Simulation summary

[PBE] Ti2ZrHfSi4Ge4 (space group P2): electronic density of states near the Fermi level (within about 0.4 eV) = 0.356 states/eV per atom
[PBE] Co2NiSi6 (space group P-3m1), As substituting for Si (next to 4 Co), 16.7% As: electronic density of states near the Fermi level (within about 0.4 eV) = 0.210 states/eV per atom
[PBEsol+D3] SnGe (space group R-3m), P-on-Ge substitution, 12.5% P: electronic density of states near the Fermi level (within about 0.4 eV) = 0.171 states/eV per atom
[PBE] AuNa2 (space group I4/mcm), W-on-Na substitution, 1 in 16: electronic density of states near the Fermi level (within about 0.4 eV) = 0.378 states/eV per atom
[PBEsol] Hf3ZrNb2N6 (space group P3m1), P substituting for N (site 2 of 6), 1 in 18: electronic density of states near the Fermi level (within about 0.4 eV) = 0.358 states/eV per atom
[PBE] TaTiC2 (space group R-3m), W-on-Ta substitution, 1 in 8: electronic density of states near the Fermi level (within about 0.4 eV) = 0.299 states/eV per atom
[PBEsol] Zn2Ni2SbAs (space group P4mm), P-on-As substitution, 1 in 4: electronic density of states near the Fermi level (within about 0.4 eV) = 0.401 states/eV per atom
[r2SCAN] Ge3Si3C2 (space group P3m1), Sb-on-Ge substitution (next to 1 Ge and 3 Si), 1 in 12: electronic density of states near the Fermi level (within about 0.4 eV) = 0.158 states/eV per atom
[PBE+D3(BJ)] Hf3WSe8 (space group Pmm2), S-on-Se substitution (site 2 of 4), 1 in 16: electronic density of states near the Fermi level (within about 0.4 eV) = 0.418 states/eV per atom
[PBE] Ca2Mg3Si (space group R-3m): electronic density of states near the Fermi level (within about 0.4 eV) = 0.622 states/eV per atom
[PBE] Zr3N2 (space group R-3c), C-on-N substitution, 1 in 12: electronic density of states near the Fermi level (within about 0.4 eV) = 0.493 states/eV per atom
[r2SCAN+rVV10] ω-WB2, O-on-B substitution (site 3 of 3), 12.5% O: electronic density of states near the Fermi level (within about 0.4 eV) = 0.318 states/eV per atom
[rev-vdW-DF2] CrTiC2 (space group R-3m), Fe-on-Cr substitution, 1 in 7: electronic density of states near the Fermi level (within about 0.4 eV) = 0.554 states/eV per atom, spin polarization P close to the Fermi level = -2.86 %, total spin moment per cell = 2.692 μB, highest spin magnetic moment among all atomic sites = 1.387 μB
[LDA] HgGeO3 (space group R32): electronic density of states near the Fermi level (within about 0.4 eV) = 0.037 states/eV per atom
[PBE] NbW3S7Se (space group P3m1), neutral S vacancy (site 5 of 7), 36-atom cell: electronic density of states near the Fermi level (within about 0.4 eV) = 0.212 states/eV per atom
[PBEsol] Al6Ag (space group C2/m), neutral antisite Ag on the Al sublattice (next to 3 Ag and 9 Al), 28-atom cell: electronic density of states near the Fermi level (within about 0.4 eV) = 0.410 states/eV per atom